First-principles data

ordered Sc₀.₅In₀.₂₅Al₀.₂₅N in Pm, monoclinic | evGW@r2SCAN | computed lowest direct bandgap: 3.387 eV
CuHg2GaTe3S in Cm, +3.6% biaxial strain in the (001) plane, other dimensions held | HSE06 | computed lowest direct bandgap: 0.575 eV | energy relative to the unstrained structure: 20.90 meV atom⁻¹ | average in-plane stress (tensile positive): 2.855 GPa
ordered GaP₀.₆As₀.₂Sb₀.₂ in R3m, rhombohedral | GW (G0W0@r2SCAN) | computed lowest direct bandgap: 0.817 eV
N₂Se₃O₂ in C2/c, monoclinic | HSE06+D3(BJ) | computed lowest direct bandgap: 1.295 eV
Li3H3I2ClBr3 in Cm, -0.5% biaxial strain in the (001) plane | AM05 | computed lowest direct bandgap: 4.096 eV
Ca₂MgTe₃ in Cc, monoclinic | r2SCAN-L | computed lowest direct bandgap: 3.130 eV
Ag₂HgO₄ in I4₁/a, tetragonal | evGW@r2SCAN | computed lowest direct bandgap: 1.847 eV
Ga₂B₃P₅ in Imm2, orthorhombic | LDA (remark: doubtful: the gap is so narrow that the bands may be crossed or inverted) | computed lowest direct bandgap: 0.145 eV
CdIn₂O₄ in P4̄2m, tetragonal | HSE06 | computed lowest direct bandgap: 2.172 eV
CaBe2As2 in P-3m1 | GW (G0W0@r2SCAN) | computed lowest direct bandgap: 2.554 eV
LuHfSbO₆ in P312, trigonal, lattice fixed to that of LaHfSbO₆ | r²SCAN | computed lowest direct bandgap: 3.619 eV
Cs₂AuAs in Cmcm, orthorhombic, pressurized to 2 GPa | HISS+SOC | computed lowest direct bandgap: 1.503 eV